Computed values

amorphous oxide with a metal composition of In:Ga:Zn = 5:1:6, O atom (bonded to 2 In and 2 Zn; to 1 In and 2 Zn without the defect; 2.81 Å from the defect) at an O vacancy holding one H (charge -1; as H on metal; the missing O was bonded to 2 In and 2 Zn; nearest metals Zn at 2.0 Å, Zn at 2.1 Å, In at 2.1 Å, In at 2.3 Å and In at 3.7 Å); r2SCAN (remark: such values missed their lab check; a learned potential made the glass; metals trap two of the electrons, and in HSE06 such forms are almost never as stable as charge +1; includes a lasting rearrangement of the glass); ¹⁷O QCC (C_Q) -2.16 MHz; EFG tensor asymmetry 0.47
amorphous InGaZnO4 (cooled at 3 K/ps), Ga atom (neighbours O at 1.83, 1.84, 1.86 and 1.88 Å; nearest metal Zn at 2.99 Å; 3.95 Å from the defect) at an O vacancy (charge +1; the missing O was bonded to 2 Ga and 1 Zn; nearest metals Ga at 1.6 Å, Zn at 1.7 Å, Ga at 2.1 Å, Zn at 3.6 Å and Zn at 3.6 Å); HSE06 on r2SCAN geometries (remark: not checked against measurements; a learned potential made the glass; this method's Ga and In couplings were 30 to 70% too small in two measured radicals; the isotropic part lacks core polarization; this form is never the stable one in HSE06); isotropic component of the ⁶⁹Ga hyperfine coupling tensor 35.9 MHz; ⁶⁹Ga hyperfine tensor principal component with the smallest absolute value 33.3 MHz; intermediate-magnitude ⁶⁹Ga A-tensor principal component 33.6 MHz; principal ⁶⁹Ga HFCC (largest in magnitude) 40.8 MHz